According to r2SCAN+rVV10, tetragonal CsHfIO₆ (space group P4₁22) has an E_f of -1.86 eV per atom.

At the r2SCAN+D4 level, hexagonal BI₃ (space group P6₃/mmc) shows an E_f of -0.01 eV per atom. In the lab, BI3 (P63/m) shows a formation enthalpy of -11.3 kcal/mol (hydrolysis solution calorimetry).